Within r²SCAN+rVV10, a neutral As atom on N's site in H-covered AlN(000-1) (H on 75% of the outermost-layer atoms, 1.00 nm² cell) (remark: includes a rearrangement of the surface) is found to have a mean length of the As atom's bonds to the host (in the top atomic layer (a covered site)) of 2.49 Å, a mean length of the As atom's bonds to the host (in the top atomic layer (a threefold site)) of 2.38 Å, a mean length of the As atom's bonds to the host (in the third atomic layer) of 2.27 Å and a mean length of the As atom's bonds to the host (in the fifth atomic layer) of 2.27 Å.